We ran r2SCAN, at 300 K with vibrations on cubic perovskite lithium barium fluoride and found that its vibrationally corrected r²SCAN volume at 300 K is 13.01 Å^3/atom.